First-principles data

CCSD(T)//ωB97X-D3(BJ) run on the gas-phase dissociative ionization e⁻ + SiMe3(OH) → SiMe2(OH) + CH3⁺ + 2 e⁻ (remark: not checked against measurements) finished: thermodynamic threshold energy at 0 K = 13.79 eV
PBEsol (partly with r2SCAN force constants) + T-matrix and Boltzmann transport run on silicon (Si), Ta on a lattice site (TaSi), 1 × 10^20 defects per cm^3, each with charge -1 and 2 unpaired electrons, no phonon scattering by free carriers (remark: the same calculation in r2SCAN missed its lab check on dopants that give free carriers; leaves out scattering by the defect's spin or reorientation; from a small supercell, whose images affect the defect strongly) finished: avg. phonon-defect scattering rate (ΔIFC only, f = 1 THz) = 0.33 ns⁻¹, avg. phonon-defect scattering rate (ΔIFC only, f = 1.5 THz) = 1.9 ns⁻¹, avg. phonon-defect scattering rate (ΔIFC only, f = 2 THz) = 7.8 ns⁻¹, avg. phonon-defect scattering rate (ΔIFC only, f = 3 THz) = 290 ns⁻¹, avg. phonon-defect scattering rate (ΔIFC only, f = 4 THz) = 160 ns⁻¹, avg. phonon-defect scattering rate (ΔIFC only, f = 6 THz) = 110 ns⁻¹
r2SCAN+rVV10 run on monoclinic (P21/c) Hf0.5Zr0.5O2 with Dy on 12.5% of the cation sites and compensating vacancies on 3.12% of the O sites, stress-free, one quasi-random Hf14Zr14Dy4O62 cell finished: mean static k value at fixed strain = 18.2, minimum principal static dielectric constant (clamped, constant strain) = 15.6, median principal value of the static relative permittivity tensor, constant strain = 18.7, maximum principal value of the clamped static dielectric tensor (constant strain) = 20.3
scalar-relativistic Hartree-Fock run on isolated system of one neutral lithium atom and one neutral sulfur atom, lowest state found, E(AB) − E(A) − E(B) (remark: not checked against measurements) finished: interatomic potential at 0.05 Å = 9865.8 eV, interatomic potential at 0.07 Å = 6310.8 eV, interatomic potential at 0.1 Å = 3766.5 eV, interatomic potential at 0.125 Å = 2653.7 eV, interatomic potential at 0.15 Å = 1964.5 eV, interatomic potential at 0.2 Å = 1201.6 eV
B2GP-PLYP-D3(BJ)//ωB97X-D3(BJ) run on gaseous AlMe2(CF3), name: dimethyl(trifluoromethyl)aluminium (remark: not checked against measurements) finished: adiabatic electron affinity = 0.63 eV, anion vertical electron detachment energy (VEDE) = 1.52 eV
HSE06 on r2SCAN+rVV10 geometries run on non-polar orthorhombic (Pbcn) HfO2 with uncompensated vacancies on 3.12% of the O sites, supercell of Hf32O62, σij = 0 for all components (remark: not checked against measurements) finished: energy relative to the polar orthorhombic Pca2_1 phase = 26.4 meV per formula unit
DFT (LDA) run on superlattice of alternating rutile TiO2 and HfO2 layers in the (001) orientation, P-421m phase, 2/2 cation-layer periodicity, no external stress, ideal rutile frame with a ≤ b (remark: not checked against measurements; functionals give different space groups) finished: a-axis lattice constant = 4.674 Å, length of lattice vector b = 4.674 Å, c-axis length = 3.060 Å, V/Z = 33.42 Å3
a collision-limit estimate on r2SCAN-D4//PBE0-D3(BJ) run on gas-phase reaction ZnH(NH2) → ZnH + NH2 (remark: not checked against measurements) finished: common logarithm of an upper bound on the high-pressure-limit rate constant in s⁻¹ at 200 °C = -20.3, common logarithm of an upper bound on the high-pressure-limit rate constant in s⁻¹ at 300 °C = -13.8, common logarithm of an upper bound on the high-pressure-limit rate constant in s⁻¹ at 400 °C = -9.2
DFT (r2SCAN) run on molybdenum disilicide (MoSi2) [I4/mmm, No. 139], suspended (110)-oriented film, 1.81 nm in thickness,, 8 atomic layers thick, top surface covered by an ordered hydrogen overlayer at 5.6 atoms nm⁻², T = 300 K, current ∥ [1-10] (remark: not checked against measurements) finished: ballistic conductance per unit width G/W = 5.13 G₀/nm, area-specific ballistic conductance G_bal/A = 0.219 ×10¹⁵ S/m², ballistic conductance per unit area normalised by its bulk value = 1.95, σ/σ_bulk (same constant τ) = 1.67, ballistic conductance ratio G/G_clean (same crystallographic direction) = 0.829
r2SCAN+rVV10//rev-vdW-DF2 run on H2* → 2 H* on Cp-precovered Ru(0001) (1.3 Cp/nm²), slab cell with a surface area of 1.59 nm² (remark: the same calculation in rev-vdW-DF2 missed its lab check on clean surfaces' barriers; the clean surface's cell may differ in width) finished: coverage-induced shift of the transition-state energy from its clean-surface value, both relative to the gas phase = 0.03 eV
BEEF-vdW on rescaled rev-vdW-DF2 geometries run on W substituting for one Al atom at a depth of 2.1 Å in Al/Co-terminated CoAl(110) (remark: the same calculation in rev-vdW-DF2 missed its lab check on pure metals) finished: substitution energy E_sub (W on the Al site, elemental solid reference states) = 1.10 eV, energy of segregation from the corresponding site 4.1 Å deep to this site (negative if favorable) = -0.54 eV
r2SCAN+rVV10 run on InMe3 adsorbed on bare Cu2O(111), coverage 0.81 per nm², intact (remark: partly dissociated, with a bond stretched by over 18%; the surface is metastable, as it has a lower form) finished: substrate deformation energy E_def,sub = 0.59 eV, deformation energy of the adsorbate = 1.78 eV, E_int between the deformed adsorbate and surface = -4.61 eV, nonlocal correlation contribution to the adsorption energy (dispersion) = -0.46 eV